Task: estimate the HSE06 result for the (110) surface of Zr6C3O2 in C2/m (14.1 Å film).
Answer: work function 3.2 eV

Q: What does MS-B86bl give for Sr2P in Fd-3m?
A: The density of states within about 0.4 eV of the Fermi level is 0.410 states/eV per atom.